DFT results

PBEsol ΔSCF on r2SCAN+rVV10 geometries gives a surface O atom (bonded to 2 Hf, and to Si of the adsorbate; 0.1 Å above the adsorbate-free surface's top heavy atom) beside reacted SiI4 (split into I3Si (on Hf and O) and I (on Hf)) on pristine monoclinic HfO2(-111) (coverage = 0.76/nm2) (remark: its lab check passed, but had no case like this; other products may be lower) an O 1s BE (vs. E_vac of the adsorbate-free surface, one-point calibration to experiment) of 536.85 eV and an O 1s core-level shift with respect to the substrate line of 1.20 eV. HSE06 ΔSCF on r2SCAN+rVV10 geometries predicts that an O atom (in HO2; bonded to H and O, and to Zn of the surface; accepting an H bond from O, donating an H bond to O) of reacted H2O2 (split into HO2 (on Zn) and H (on O)) on (0001)-oriented wurtzite-phase ZnO, surface-hydroxylated to 5.6 bridging OH groups/nm² (coverage = 0.92/nm2) (remark: the slab has an unscreened polarization field; the slab's own field lowers the top's lines by roughly 0.2 eV against the substrate's; other products may be lower) has an O 1s BE (vs. E_vac of the adsorbate-free surface, one-point calibration to experiment) of 535.56 eV and an O 1s core-level shift with respect to the substrate line of 2.45 eV. r2SCAN ΔSCF on r2SCAN+rVV10 geometries predicts that a surface O atom (bonded to Ti, and to Ti of the adsorbate; 0.5 Å below the adsorbate-free surface's top heavy atom) beside the adsorbed product of the step O-H* + TiBr4 → O-TiBr3* + HBr on (001)-oriented anatase TiO2 after surface hydroxylation (4.7 × 10¹⁴ terminal OH groups/cm²) (coverage = 0.78/nm2) (remark: its lab check passed, but had no case like this; the real surface's full reconstruction is left out; the product may have lower forms) has an O 1s BE (vs. E_vac of the adsorbate-free surface, one-point calibration to experiment) of 535.77 eV, an O 1s core-level shift with respect to the substrate line of 0.12 eV, an initial-state contribution to the substrate-referenced oxygen 1s binding-energy shift of -0.02 eV and a final-state (screening) contribution to the O 1s binding energy shift from the substrate line of 0.14 eV. PBEsol ΔSCF on r2SCAN+rVV10 geometries predicts that an O atom (bonded to C and Ti; accepting 2 H bonds from O; one of 4 alike) of intact adsorbed Ti(OMe)4 on hydroxyl-covered (0001) face of alpha-Al2O3 bearing 15.3 bridged OH groups per square nanometre (coverage = 0.73/nm2) (remark: its lab check passed, but had no case like this) has an O 1s BE (vs. E_vac of the adsorbate-free surface, one-point calibration to experiment) of 536.17 eV and an O 1s core-level shift with respect to the substrate line of 1.83 eV. HSE06 ΔSCF on r2SCAN+rVV10 geometries gives a surface O atom (bonded to H and Si, and to Hf of the adsorbate; level with the adsorbate-free surface's top heavy atom) beside the adsorbed product of the step O-HfCl3* + Me2NNH2 → O-HfCl2(NHNMe2)* + HCl (earlier: HfCl4 binds at O-H and loses Cl as HCl) on α-cristobalite SiO2(101) with 4.9 single silanols per nm² (coverage 0.61 per nm²) (remark: its lab check passed, but had no case like this; the product may have lower forms) an O 1s BE (vs. E_vac of the adsorbate-free surface, one-point calibration to experiment) of 539.20 eV and an O 1s core-level shift with respect to the substrate line of 1.25 eV.